DFT results

Q: What does r²SCAN+rVV10 give for orthorhombic LiFeF4 [Cmmm, orthorhombic] (uniaxial strain ∥ [100]: +0.8%)?
A: The volume is 11 A^3/atom.